First-principles data

BaCaWO3F4 [#9]; CAM-B3LYP; computed band-gap energy: 8.12 eV